r2SCAN gives YAuZn₃ (Cmcm, no. 63) an electrons per atom (filled shells, Y 4d) of 2.4, a band centre from the Fermi level (filled shells, Y 4d) of -2.37 eV, an electrons per atom (filled shells, Au 5d) of 9.7, a band centre from the Fermi level (filled shells, Au 5d) of -5.21 eV, an electrons per atom (filled shells, Zn 3d) of 10 and a band centre from the Fermi level (filled shells, Zn 3d) of -7.52 eV.
r2SCAN+rVV10 predicts that SrGa2Bi (P21/m) has an interband ε2 (3 eV) of 14 and an interband ε2 (5 eV) of 6.8.